Calculated properties

TiN(111), with a full layer of O in the places of the next N, and H on one O in three, reaction O-H* + HfI4 → O-HfI3* + HI, 0.93 nm² cell
functional: r2SCAN+rVV10
product-state length of the newly formed Hf–O bond: 2.12 angstrom

amorphous TiO₂ surface with an OH density of 4.1 nm⁻², reaction O-H* + Hf(NMe2)4 → O-Hf(NMe2)3* + HNMe2 (Hf(NMe2)4 = tetrakis(dimethylamido)hafnium), 1.46 nm² cell
functional: r2SCAN+rVV10
remark: one patch of a glass that a learned potential made
product-state length of the newly formed Hf–O bond: 2.00 angstrom

SiO₂ (amorphous, dried, strained exposed Si, 1.4 free OH/nm²), reaction HfCp(NMe2)3 → Hf(C5H5)(NMe2)2* + NMe2* (opening one of the surface's Si-O bonds; HfCp(NMe2)3 = (cyclopentadienyl)tris(dimethylamido)hafnium), 1.45 nm² cell
functional: r2SCAN+rVV10
remark: one patch of a glass that a learned potential made; the slab has a lower form
product-state length of the newly formed Hf–O bond: 2.01 angstrom
product-state length of the newly formed N–Si bond: 1.69 angstrom

bare amorphous HfO2, reaction HfCl4 → HfCl3* + Cl* (dissociative adsorption), 1.19 nm² cell
functional: r2SCAN+rVV10
remark: one patch of a glass that a learned potential made
final-state Hf–O bond length (new bond): 2.12 angstrom
final-state Cl–Hf bond length (new bond): 2.57 angstrom

amorphous Al₂O₃ surface with an OH density of 7.2 nm⁻², reaction O-H* + Hf(OiPr)4 → O-Hf(OiPr)3* + iPrOH (Hf(OiPr)4 = tetraisopropoxohafnium), 2.22 nm² cell
functional: r2SCAN+rVV10
remark: one patch of a glass that a learned potential made; the slab has a lower form
product-state length of the newly formed Hf–O bond: 2.03 angstrom

β-Si₃N₄(0001) with surface group densities of 6.0 nm⁻² (OH) and 6.0 nm⁻² (NH), reaction O-H* + HfCpCl3 → O-Hf(C5H5)Cl2* + HCl (HfCpCl3 = trichloro(cyclopentadienyl)hafnium), 1.50 nm² cell
functional: r2SCAN+rVV10
remark: the slab has a lower form
product-state length of the newly formed Hf–O bond: 1.92 angstrom

hydroxyl-covered wurtzite ZnO(0001) (bridging OH coverage 5.6 nm⁻²), reaction HfCl4 → HfCl3* + Cl*, 1.08 nm² cell
functional: r2SCAN+rVV10
remark: the polar slab has an unscreened field
product-state length of the newly formed Hf–O bond: 2.06 angstrom
product-state length of the newly formed Cl–Zn bond: 2.48 angstrom

amorphous Ta₂O₅ surface with an OH density of 4.7 nm⁻², reaction O-H* + HfCp2Cl2 → O-Hf(C5H5)2Cl* + HCl (HfCp2Cl2 = dichlorobis(cyclopentadienyl)hafnium), 1.27 nm² cell
functional: r2SCAN+rVV10
remark: one patch of a glass that a learned potential made; the slab has a lower form
product-state length of the newly formed Hf–O bond: 2.00 angstrom

model native oxide of W: a-WO₃, 4.1 OH nm⁻², reaction Hf(MeCp)2Me2 → Hf(MeCp)2Me* + Me* (Hf(MeCp)2Me2 = dimethylbis(methylcyclopentadienyl)hafnium), 1.46 nm² cell
functional: r2SCAN+rVV10
remark: one patch of a glass that a learned potential made
product-state length of the newly formed Hf–O bond: 2.05 angstrom
product-state length of the newly formed C–W bond: 2.17 angstrom

hydroxylated rutile-SnO₂(110) carrying 4.7 terminal OH nm⁻² and 4.7 bridging OH nm⁻², reaction O-H* + HfCl4 → O-HfCl3* + HCl (first ligand exchange), 1.29 nm² cell
functional: r2SCAN+rVV10
remark: sensitive to the slab's thickness
bond distance of the new Hf-O bond in the product state: 1.89 angstrom

Si0.5Ge0.5(100), with OH on each dimer's Si and H on its Ge, on alternate sides of the row, reaction O-H* + HfCl4 → O-HfCl3* + HCl (first ligand exchange), 1.22 nm² cell
functional: r2SCAN+rVV10
remark: one random arrangement of the alloy
bond distance of the new Hf-O bond in the product state: 1.88 angstrom

m-ZrO₂(1̄11) hydroxylated with 4.5 bridging OH nm⁻², reaction O-H* + HfCp2Cl2 → O-Hf(C5H5)2Cl* + HCl (HfCp2Cl2 = dichlorobis(cyclopentadienyl)hafnium), 1.33 nm² cell
functional: r2SCAN+rVV10
product-state length of the newly formed Hf–O bond: 1.91 angstrom